Computed values

r2SCAN gives tetragonal Lu2PdAg (space group P4/mmm, #123) (+1.5% [110] uniaxial strain, lateral dimensions fixed) (remark: doubtful) a density of states within about 0.2 eV of the Fermi energy of 0.538 states/eV per atom and an avg. Fermi velocity vF of 6.973 10⁵ m/s.
r2SCAN+D3(BJ) gives HgO (space group P3221) (remark: doubtful: two programs disagree under rev-vdW-DF2) an average lattice thermal conductivity at 300 K of 1.751 W/(m K), a phonon thermal conductivity along the c-axis at 300 K of 2.199 W/(m K) and an average lattice thermal conductivity of the isotopically pure crystal at 300 K of 1.757 W/(m K).
r2SCAN gives K2HOCl (space group P21/m) (+2% uniaxial strain along [001]) (remark: without LO-TO splitting) a top zone-centre optical mode of 3774 cm⁻¹.
r2SCAN+D3(BJ) gives monoclinic ordered Ga2Se2.5S0.5 (space group Cm, #8) an average volume per atom of 22.7 Å^3/atom.
EAM (force field) predicts that orthorhombic Pt4AgTiCu4 (space group Pmmm, #47) (at a pressure of 5 GPa) (remark: without LO-TO splitting) has a top zone-centre optical mode of 274 cm⁻¹.
PBEsol predicts that trigonal PtAuIn2 (space group P-3m1, #164) has a density of states within about 0.2 eV of the Fermi energy of 0.374 states/eV per atom, an avg. Fermi velocity vF of 9.879 10⁵ m/s, a Hill-averaged shear modulus GH of 23.59 GPa, a VRH Young's modulus of 65.99 GPa, an elastic constant C11 of 119.4 GPa and an elastic constant C12 of 103.9 GPa.
HSE06 predicts that trigonal ordered Cd0.5Zn0.5S0.5Se0.5 (space group P3m1, #156) (-1.6% (0001) biaxial strain) has a lowest optical phonon frequency at Γ (imaginary shown as negative) of 26.80 cm⁻¹.
PBEsol predicts that Mg3Cd3Zn2O8 (space group P4mm) has an elastic constant C44 of 65.74 GPa, a ν (Hill average) of 0.316, a longitudinal acoustic velocity (polycrystalline average) of 6.136 km s⁻¹, a polycrystalline shear wave velocity of 3.185 km s⁻¹ and a Debye temperature from elastic constants of 477.4 K.